First-principles data

Within r²SCAN+SOC, vacancy-ordered double perovskite Cs2PtCl6 (Fm-3m) is found to have a mean electron mass of 0.95 electron masses. Zn2CdMgO4 (Amm2) was studied in PBE+D3, where its mean electron mass equals 0.19 electron masses. Within PBEsol+D3(BJ), Zn4MgSe5 (Cm) is found to have a mean electron mass of 0.11 electron masses. NbNaSeS (P-6m2) was studied in LDA, where its mean electron mass equals 0.50 electron masses. Within r2SCAN, BiPbSbO3S3 (P1) (remark: doubtful) is found to have a mean electron mass of 0.68 electron masses. Within LDA, a 2D slab of BiSbS3 (P2_1/m) (2 layers) is found to have a mean electron mass of 0.16 electron masses. Within PBE+D3(BJ), a 2D slab of WSSe (R3m) (2 layers) (remark: doubtful) is found to have a mean electron mass of 0.64 electron masses. Within r2SCAN, Ga4In2P3As3 (Cm) is found to have a mean electron mass of 0.10 electron masses. Sb2AsPO8 (Pm) was studied in PBE+D3(BJ), where its mean electron mass equals 0.78 electron masses. A 2D slab of BiAs2SbSe3Te3 was studied in revPBE, where its mean electron mass equals 0.11 electron masses. Within rev-vdW-DF2, Al12P10SbAs (Amm2) is found to have a mean electron mass of 0.30 electron masses. Within SCAN, SnSiO4 (P2_1/c) is found to have a mean electron mass of 0.31 electron masses. MgSbSe3 (R-3) was studied in PBE+D3(BJ), where its mean electron mass equals 0.50 electron masses. Within PBE+rVV10L, SnGeSi14 (Cm) (remark: doubtful: the gap is so narrow that the bands may be inverted) is found to have a mean electron mass of 0.27 electron masses. Within TASK, Zn2SiGeP4 (I-4) is found to have a mean electron mass of 0.46 electron masses. Within PBEsol, NbTaLi2O6 (R-3) is found to have a mean electron mass of 0.60 electron masses. SnGeTe3 (P21/c) was studied in GLLB-SC, where its mean electron mass equals 0.29 electron masses. Within PW91, ZnMg3Se4 (P-43m) is found to have a mean electron mass of 0.17 electron masses. GeSb2SeTe3 (R3m) was studied in rVV10 (remark: doubtful: the gap is so narrow that the bands may be inverted), where its mean electron mass equals 0.12 electron masses. Within vdW-DF-cx, LaYO2I2 (Imma) (remark: doubtful) is found to have a mean electron mass of 1.33 electron masses. WMo3Te3S2Se3 (Pm) was studied in LAK, where its mean electron mass equals 0.71 electron masses. Within LDA, a sheet of 2H-SnS2 (P-3m1) (5 layers) is found to have a mean electron mass of 0.37 electron masses. SeS (P2) was studied in PBE+D3(BJ) (remark: doubtful), where its mean electron mass equals 0.32 electron masses. Ge4Se3Te (Cmc2_1) was studied in LDA, where its mean electron mass equals 0.20 electron masses.